Crystal & Space group & System & Functional & Remark & Calculated band gap Eg [eV] \\
\hline
InMn4NiSe8 & F-43m & - & HSE06 & doubtful & 0.00 \\
Bi2AsSe2 & C2/m & external pressure of 8 GPa & SCAN+rVV10 & - & 0.00 \\
Ba2MgSO6 & Fm-3m & - & HSE06@PBE & - & 3.42 \\
HfSSe & P63mc & +1.5% uniaxial strain along [1-100], other dimensions held & GW (G0W0@r2SCAN) & - & 1.80 \\
Hg4SeS3 & Cmmm & - & r2SCAN & - & 0.00 \\
Ba2Mg6PbSi2 & Cm & - & v2-sregTM & - & 0.00 \\
CsZnP & P-6m2 & - & r2SCAN0+SOC & - & 2.29 \\
HfTa2WO10 & P4 & external pressure of 10 GPa & r2SCAN & - & 2.19 \\
HfV2SnS8 & P2/m & AFM, alternating (001) planes & r2SCAN & - & 0.00 \\
SrPbSn2O6 & P42/mcm & - & GW (G0W0@HSE06) & - & 3.90 \\
U4Te3O4 & I4/mmm & under uniaxial strain of +3% in the [001] direction & HSE06 & doubtful & 0.00 \\
Mg3ZnSe2Te2 & R3m & - & MN12-SX & - & 2.24 \\
Y3CoZn2 & P4/mmm & - & optPBE-vdW & - & 0.00 \\
Hf2Cu2GeSiAs2 & P-4m2 & - & AM05 & - & 0.00 \\
Zr3TiTa2Ge4 & Amm2 & - & HSE06 & - & 0.00 \\
Ga2BiO5 & C2/c & - & HSE06 & - & 0.00 \\
RbNiO6I & P312 & - & LDA & - & 1.18 \\
CsGeO6Cl & P312 & +1.6% uniaxial strain along [11-20], other dimensions held & r2SCAN & - & 2.29 \\
Ti5Pt4Au & P4/mmm & - & LDA & - & 0.00 \\
Cr2AgSe4 & Fd-3m & tetrahedral magnetic structure & HSE06 & - & 0.00 \\
Mg3Cd3S4Se2 & P3m1 & under biaxial strain of +1.5% in the (0001) plane & HSE06 & - & 2.40 \\
YScZr6Cu4 & Pmm2 & - & PBEsol & doubtful: it relaxed to a cell whose proportions differ from the given one's by over 8% & 0.00 \\
C10H8BrP3O2 & P21/m & - & rVV10 & - & 2.23 \\
LiAgCu4Ga2S8 & Amm2 & external pressure of 15 GPa & LDA & - & 0.00 \\